Task: estimate the GGA-PBE result for TiO2 (P6222).
Answer: static dielectric constant 8.5
Experiment gives TiO2 (rutile, P42/mnm) a static permittivity of 100 (ceramic).